{"compound": "HfZr4C2N3", "space_group": "Cm", "system": "B substituting for C (next to 3 Hf and 3 Zr), 1 in 6", "method": "PBE", "lattice constant a [Å]": 5.694, "lattice constant b [Å]": 3.288, "lattice constant c [Å]": 13.52, "mean distance from the doped site to its 6 nearest neighbours [Å]": 2.336, "change in volume per atom [%]": 0.760}
{"compound": "Zn2MgO3", "space_group": "Cm, monoclinic", "method": "LDA", "lattice constant a [Å]": 5.558, "lattice constant b [Å]": 9.624, "lattice constant c [Å]": 5.140}